First-principles data

When C3Hf2Zr2 (P-1) is calculated with PBEsol (remark: doubtful: it relaxed to a cell whose proportions differ from the given one's by over 8%), the formation energy is -0.89 eV/atom.